Calculations on Ti2Cl3Br3 (space group Pm) with HSEsol yield a net magnetic moment of 0.00 μB/atom.
With GGA-PBEsol, we obtain for a (101) film of NiFe (about 10 Å thick ({111} on the underlying cubic axes)) a net magnetic moment of 1.64 μB/atom.
Calculations on the (110) surface of NbFeCoSi (space group F-43m) (6.2 Å film) with LDA yield a net magnetic moment of 0.00 μB/atom.
With GGA-PBE, we obtain for orthorhombic TiNbO4 (space group Pnc2) a net magnetic moment of 0.12 μB/atom.
With GGA-PBEsol, we obtain for a tetragonal Fe4CoPt5(110) slab (space group P4/mmm) (3.8 Å thick) a net magnetic moment of 1.71 μB/atom.
With GGA-PBE, we obtain for a Heusler VMn2Al(110) slab (4.1 Å thick) (remark: doubtful) a net magnetic moment of 0.72 μB/atom.
With LDA, we obtain for a film, in (010) orientation, of CoFe (~12 Å slab cut parallel to the {110} planes of the cubic parent structure) a net magnetic moment of 2.13 μB/atom.
Calculations on the (110) surface of full-Heusler Co2ZrGa (space group Fm-3m) (6.3 Å film) with r²SCAN yield a net magnetic moment of 0.33 μB/atom.
With GGA-PBEsol, we obtain for a film, in (100) orientation, of MgFeF4 (thickness ≈ 10 Å, indexed as {110} in the underlying tetragonal cell, Br substituted for the outermost F) a net magnetic moment of 0.65 μB/atom.
Calculations on a B2 MnPd(110) slab (8.7 Å thick) with GGA-PBEsol (remark: not the ground state) yield a net magnetic moment of 2.25 μB/atom.
Calculations on rhombohedral ferric bromide (space group R-3) with rev-vdW-DF2 yield a net magnetic moment of 1.25 μB/atom.
Calculations on monoclinic TiVO4 (space group Pc) with r2SCAN+D3(BJ)-ATM yield a net magnetic moment of 0.17 μB/atom.